Computed values

* Cu2GaVS4 (I-4): LC-ωPBE theoretical band gap 6.81 eV
* AgInGeSe4 (I-4): GAM mean electron effective mass 0.15 electron masses
* Zn7Se5Te2 (R3m): DFT (PBEsol) formation energy -0.57 eV per atom
* MnGa2Al6 (P-62m), +2% uniaxial strain along [0001]: r2SCAN meta-GGA energy relative to the unstrained cell 2.289 meV/atom, uniaxial stress, positive in tension 2.249 GPa